Calculated properties

r²SCAN+rVV10 run on ScRhPtSn in I-4m2, tetragonal finished: density of states within about 0.2 eV of the Fermi level = 0.319 states/eV per atom, mean Fermi velocity = 3.459 10⁵ m/s